1. PdHf2O5 (P21/c, monoclinic): DFT (r2SCAN) ΔE_f -2.8 eV atom⁻¹
2. Ta2ReSi (P42/n, tetragonal), (100) slab: DFT (r2SCAN) specific surface energy 2.6 J/m^2
3. CoGa2VTe6 (Pc, monoclinic): r2SCAN+rVV10 volumetric mass density 6.28 g/cc, formation energy with respect to competing phases 75 meV/atom, cohesive energy 3.41 eV atom⁻¹, DOS(E_F) 0.23 per eV per atom
4. Ta4Si (P21/m, monoclinic): DFT (r2SCAN) magnetic moment 0.0 μB per atom